Crystal & Space group & Theory & E$_f$ [eV per atom] \\
\hline
Y8Bi2TeS5 & Immm & DFT-r2SCAN & -1.77 \\
monoclinic Ga$_2$In$_6$TeSe$_7$ & Cm, monoclinic & rVV10 & -0.46 \\